compound, symmetry, method, formation energy [eV/atom]
lithium metavanadate, No. 148, r2SCAN+U, -2.41